Computed values

Sn2GeO4 (#14) was studied in r2SCAN+rVV10, where its volume equals 15 Å³/atom.
Within r2SCAN+U, Be2V(PO4)2 (#165) is found to have a volume of 10 Å³/atom.